Crystal  Symmetry  Case  Theory  Remark  Result
Ti2CN  I41/amd  Cu on N's site, an ordered alloy  r²SCAN  not checked against measurements  Cu impurity formation energy, referenced to bulk Cu and N2 6.05 eV
wet-etch step in which H3PO4 in water breaks the Si-O bond of the SiO2 cluster model Si(OSiH3)(OH)2-OSiH3  -  3 further explicit waters, etchant at 1 mol/L, associative path  ωB97M-V/SMD//B3LYP-D4  this method missed its lab check; the change with temperature is unreliable  ΔG‡ at 80 °C (maximum rise in G from the reactants or any prior minimum) 82.8 kJ mol⁻¹; common logarithm of the transition-state theory (TST) rate per bond per second in 1 molar etchant at 80 °C 0.6; ΔG‡ at 160 °C (maximum rise in G from the reactants or any prior minimum) 102.1 kJ mol⁻¹; common logarithm of the transition-state theory (TST) rate per bond per second in 1 molar etchant at 160 °C 0.6
dissociation step *SiH3SiHSiH3 → *SiH3SiH + *SiH3 on the (111) facet of NiSi terminated by both Ni and Si  -  -  RPBE//rev-vdW-DF2  an earlier saddle may be higher  barrier height from the adsorbed reactant to the transition state 0.72 eV
amorphous SiO2 surface with an OH density of 4.1 nm⁻²  -  reaction O-H* + Si2Cl6 → O-Si(SiCl3)Cl2* + HCl (first ligand exchange; SiCl3 = trichlorosilyl), 1.45 nm² cell  transition-state theory on ωB97M-V//r2SCAN+rVV10 with a CCSD(T) cluster correction  r2SCAN+rVV10 missed its lab check on barriers; one patch of a glass that a learned potential made  log10 of the reaction rate per free site in s⁻¹ from the gas at 1 Torr and 100 °C -3.2; log10 of the reaction rate per free site in s⁻¹ from the gas at 1 Torr and 200 °C -2.7; log10 of the reaction rate per free site in s⁻¹ from the gas at 1 Torr and 300 °C -2.3; log10 of the reaction rate per free site in s⁻¹ from the gas at 1 Torr and 400 °C -2.1; log10(k/s⁻¹) from the adsorbed state at 100 °C -1.1; log10(k/s⁻¹) from the adsorbed state at 200 °C 1.6
gas-phase reaction between MoO2Cl2 and H2O yielding the addition product MoO(OH)2Cl2  -  -  transition-state theory with Eckart tunneling on PBE0-D3(BJ)//ωB97X-D3(BJ)  not checked against measurements; may be far slower at low pressure  log10 rate constant (cm3 molecule-1 s-1, 100 °C, high-P limit) -23.0; log10 rate constant (cm3 molecule-1 s-1, 200 °C, high-P limit) -21.2; log10 rate constant (cm3 molecule-1 s-1, 300 °C, high-P limit) -19.9; log10 rate constant (cm3 molecule-1 s-1, 400 °C, high-P limit) -18.9
interstitial H in amorphous In-Ga-Zn oxide (In:Ga:Zn = 3:1:1)  -  mean over O sites bonded to 2 In + 2 Zn  r²SCAN  a learned potential made the glass; not checked against measurements  E − ⟨E⟩ over O sites at q = +1 -0.08 eV
amorphous oxide of Ga and Zn in the atomic ratio 1:1  -  O atom (neighbours Ga at 1.83 Å (which has 4 O), Ga at 1.86 Å (4 O), Zn at 2.06 Å (4 O); 2.62 Å from the defect) at interstitial H (charge 0; as H on metal; nearest metals Zn at 1.7 Å, Zn at 2.0 Å, Ga at 3.0 Å, Ga at 3.1 Å and Ga at 3.1 Å)  r²SCAN  a learned potential made the glass; this form is never the stable one in HSE06  Fermi contact coupling A_iso of ¹⁷O -32.3 MHz; ¹⁷O hyperfine coupling Axx (smallest-magnitude principal value) -16.4 MHz; ¹⁷O HFC tensor principal value of intermediate magnitude -16.5 MHz; oxygen-17 principal hyperfine parameter A of largest magnitude -64.0 MHz
gaseous SiF3I  -  name: trifluoroiodosilane  ωB97M-V//ωB97X-D3(BJ)  -  cation relaxation energy (E_relaxed − E_neutral geometry) -0.41 eV
Si(100)-(2×1), with one OH and one H on each dimer, and every OH on the same side of the row  -  recoil ejection of H from the surface, kick along the outward normal to the H atom, which has 1 H-O bond to the surface and is outermost, 1.18 nm² cell at 0 K  r²SCAN  -  d(H–O) for the bond to the surface before the kick 0.96 Å; Bader effective charge of the struck hydrogen atom before momentum transfer 0.63 e; average Bader charge on the bonded O neighbours prior to recoil -1.44 e
gaseous Zn(CF3)Cl  -  -  PBE0-D3(BJ)  -  R(Zn-C), central atom-ligand 1.965 Å; R(Zn-Cl), central atom-ligand 2.070 Å; intrinsic atomic orbital partial charge on the central zinc 1.24 e; net atomic charge of the central zinc atom by Bader partitioning 1.00 e
bare NiAl(110)  -  surface Ni atom (bonded to 6 Al and 4 Ni, and to Al of the adsorbate; 0.2 Å below the adsorbate-free surface's top heavy atom; one of 2 alike) beside intact adsorbed AlMe3, coverage 1.08 per nm²  RPBE ΔSCF on r2SCAN+rVV10 geometries  its lab check passed, but had no case like this  nickel 2p3/2 electron binding energy below the Fermi level after calibration against a single experimental peak 852.57 eV; XPS chemical shift of Ni 2p3/2 from the substrate component -0.30 eV
OSG (SiCOH) with two methyl groups per three Si atoms (modeled as Si27C18O45H54)  -  reaction Si-CH3 + NH3 → Si-NH2 + CH4 of one molecule with one Si-CH3 bond, at one 1.84 Å bond picked as typical, with the attacked Si bonded to 3 O and 1 C, and the leaving C to 3 H and 1 Si at angles of 109°, 111° and 113° to the bond  r2SCAN+rVV10  not checked against measurements; the glass is a bond-switching model  energy of the unreacted molecule adjacent to the bond vs. the isolated molecule and guest-free glass -0.32 eV